Calculated properties

| Compound | Space group | System | Method | Volume per atom [Å3/atom] |
|---|---|---|---|---|
| tetragonal Pb4C3Ge | P-4m2 | +3% (001) biaxial strain | PET-OMAD-S (machine-learned potential) | 22 |
| NbP | F-43m | - | revPBE | 22 |
| orthorhombic CrFePtNi | Pmm2 | - | rSCAN | 13 |
| monoclinic MoNbAl4 | P2 | P = 2.5 GPa | CHGNet 0.3.0 (machine-learned potential) | 16 |